Calculations on CrCo5 in P1 with PBEsol (remark: doubtful) yield a density of states within about 0.4 eV of the Fermi energy of 1.244 states/eV per atom, a spin polarisation in the vicinity of the Fermi level of -7.62 % and a maximum local spin moment of 1.207 μ_B.
Calculations on LaPdAl11 in C2/m with r²SCAN yield a density of states within about 0.4 eV of the Fermi energy of 0.411 states/eV per atom.
With PBEsol, we obtain for a Ge_B center in In3BN4 in P-43m (1 in 8) a density of states within about 0.4 eV of the Fermi energy of 0.098 states/eV per atom.
Calculations on a Fe_V center in TiVO4 in Pmc2_1 (1 in 4) with PBEsol (remark: doubtful: the moment doesn't fit the electron count, so bands are partly filled on this k-mesh) yield a density of states within about 0.4 eV of the Fermi energy of 0.267 states/eV per atom, a spin polarisation in the vicinity of the Fermi level of -18.68 %, a net spin magnetization integrated over the cell of 5.391 μ_B and a maximum local spin moment of 3.363 μ_B.
With WC, we obtain for a Ga_Zn center (site 2 of 4) in Mg3AuZn8 in R3m (12.5% Ga) a density of states within about 0.4 eV of the Fermi energy of 0.255 states/eV per atom.
Calculations on a v_Ga^{0} center (site 1 of 3) in La4Ga3Sn in Pmm2 (32-atom cell) with r²SCAN yield a density of states within about 0.4 eV of the Fermi energy of 0.926 states/eV per atom.
Calculations on Ti3MoWRh in I4/mmm with MS2 yield a density of states within about 0.4 eV of the Fermi energy of 1.002 states/eV per atom.
Calculations on a P_Sb center in V6GeSb in Pm-3 (1 in 4) with MS-B86bl yield a density of states within about 0.4 eV of the Fermi energy of 1.032 states/eV per atom.
Calculations on IrSn2 in Fm-3m with r²SCAN yield a density of states within about 0.4 eV of the Fermi energy of 0.415 states/eV per atom.
With rev-vdW-DF2, we obtain for a Ni_Au center in CuAuO2 in I4_122 (1 in 8) a density of states within about 0.4 eV of the Fermi energy of 0.488 states/eV per atom.
With r2SCAN+SOC, we obtain for a H_i^{0} center in PtAuGa2 in P-3m1 (36-atom cell) a density of states within about 0.4 eV of the Fermi energy of 0.330 states/eV per atom.
With vdW-DF-cx, we obtain for Ca2Pt3PdAl4 in P-4m2 a density of states within about 0.4 eV of the Fermi energy of 0.491 states/eV per atom.
With PBEsol, we obtain for a neutral Ca vacancy in Ca4RhPd3 in P4/mmm (32-atom cell) a density of states within about 0.4 eV of the Fermi energy of 0.417 states/eV per atom.
With r2SCAN+rVV10, we obtain for a Si_Rh^{0} center in Y2Rh3Si in R-3m (24-atom cell) a density of states within about 0.4 eV of the Fermi energy of 0.483 states/eV per atom.
With r2SCAN+rVV10, we obtain for an O_i^{0} center in Ti7Co6 in R-3m (52-atom cell) a density of states within about 0.4 eV of the Fermi energy of 1.000 states/eV per atom.
Calculations on Mg2Sn5 in P4/mbm with HSE06 (remark: doubtful) yield a density of states within about 0.4 eV of the Fermi energy of 0.399 states/eV per atom.
Calculations on a v_Ni^{0} center in SrNiSi in P4/nmm (24-atom cell) with HSE12s yield a density of states within about 0.4 eV of the Fermi energy of 0.464 states/eV per atom.
Calculations on a v_Ta^{0} center in TaFe4Zn in F-43m (24-atom cell) with r2SCAN+rVV10 yield a density of states within about 0.4 eV of the Fermi energy of 0.663 states/eV per atom, a spin polarisation in the vicinity of the Fermi level of -18.73 %, a net spin magnetization integrated over the cell of 32.41 μ_B and a maximum local spin moment of 2.373 μ_B.
With r²SCAN, we obtain for TaWRu6 in P4/mmm a density of states within about 0.4 eV of the Fermi energy of 0.976 states/eV per atom.
Calculations on Co substituting for Mn in VMnGaC in P-3m1 (1 in 8) with PBEsol yield a density of states within about 0.4 eV of the Fermi energy of 0.592 states/eV per atom, a spin polarisation in the vicinity of the Fermi level of -3.01 %, a net spin magnetization integrated over the cell of 15.51 μ_B and a maximum local spin moment of 1.987 μ_B.
With vdW-DF2, we obtain for RuNi5Cu2 in Immm a density of states within about 0.4 eV of the Fermi energy of 1.433 states/eV per atom, a spin polarisation in the vicinity of the Fermi level of -13.33 % and a maximum local spin moment of 0.533 μ_B.
With optB88-vdW, we obtain for an I_Se center in B1 ScSe (1 in 16) a density of states within about 0.4 eV of the Fermi energy of 0.678 states/eV per atom.
With PBEsol, we obtain for Co3Ni in P-6m2 a density of states within about 0.4 eV of the Fermi energy of 1.020 states/eV per atom, a spin polarisation in the vicinity of the Fermi level of -55.87 % and a maximum local spin moment of 1.649 μ_B.
Calculations on a Ne_i^{0} center in Pd2SnSe3 in P-3 (36-atom cell) with r²SCAN yield a density of states within about 0.4 eV of the Fermi energy of 0.472 states/eV per atom.
With HISS, we obtain for a neutral Ge-on-Ca antisite in Ca2Pd4Ge3Si in P-4m2 (30-atom cell) a density of states within about 0.4 eV of the Fermi energy of 0.335 states/eV per atom.
With SOGGA, we obtain for a v_Mg^{0} center (site 1 of 2) in Mg4Pt5Cu in P4/mmm (40-atom cell) (remark: doubtful) a density of states within about 0.4 eV of the Fermi energy of 0.306 states/eV per atom.
Calculations on a Sb_Ge center in Mn2Co3Ge in P-3m1 (1 in 6) with PBEsol yield a density of states within about 0.4 eV of the Fermi energy of 0.502 states/eV per atom, a spin polarisation in the vicinity of the Fermi level of 74.66 %, a net spin magnetization integrated over the cell of 55 μ_B and a maximum local spin moment of 2.964 μ_B.
With r2SCAN+SOC, we obtain for a Hf_Ta center (site 3 of 3) in Ta3TiVC5 in R3m (1 in 12) (remark: doubtful: the cells may differ in a second way, such as a distortion that only some of them made, so their differences needn't come from the stated change) a density of states within about 0.4 eV of the Fermi energy of 0.315 states/eV per atom.
With LDA, we obtain for a Ti_Nb center in NbS in P-3m1 (1 in 18) a density of states within about 0.4 eV of the Fermi energy of 0.626 states/eV per atom.
Calculations on a neutral Ru vacancy (site 2 of 2) in BiRu2AlO6 in R3 (40-atom cell) with AM05 (remark: doubtful: the smearing may have much effect on the result) yield a density of states within about 0.4 eV of the Fermi energy of 0.594 states/eV per atom, a spin polarisation in the vicinity of the Fermi level of -16.77 %, a net spin magnetization integrated over the cell of 6.835 μ_B and a maximum local spin moment of 0.815 μ_B.
With vdW-DF3-opt2, we obtain for a Zn_Sn center in Cu5Sn in F-43m (1 in 4) a density of states within about 0.4 eV of the Fermi energy of 0.380 states/eV per atom.
Calculations on a neutral Ga interstitial in Ba3CaGa3 in P63/mmc (42-atom cell) with r2SCAN+SOC yield a density of states within about 0.4 eV of the Fermi energy of 0.552 states/eV per atom.